Task: estimate the rev-vdW-DF2//r2SCAN+rVV10 result for the reaction O(g) → O(surface) on initially bare Ag(111), after adsorbing 27.8 O per nm² (0.86 nm² cell) (remark: r2SCAN+rVV10 missed its lab check; a rebuilt layer, which a real surface needn't reach; the slab may be too thin).
Answer: mean differential reaction energy over the range from zero to this coverage -3.40 eV

Q: What does r2SCAN+rVV10 give for the reaction 1/2 Cl2(g) → Cl(surface) on initially clean Rh(111) after adsorption of 16.1 Cl atoms per nm² (0.75 nm² cell) (remark: this method missed its lab check; a rebuilt layer, which a real surface needn't reach; r2SCAN+rVV10's magnetism here may be an artefact)?
A: The mean differential reaction energy over the range from zero to this coverage is -1.40 eV and the mean energy of reaction for raising the coverage from 12.1 per nm² to this value is -0.80 eV.

Task: estimate the r2SCAN+rVV10 result for the reaction OH(surface) + HF(g) → F(surface) + H2O(g) on F-exchanged OH,H-co-terminated Ge(100)-(2×1) (one OH and one H per dimer, every OH on the same side of the row) with 0.8 OH per nm² converted to F (1.28 nm² cell) (remark: this method missed its lab check on metals).
Answer: mean differential reaction energy over the range from zero to this coverage -0.29 eV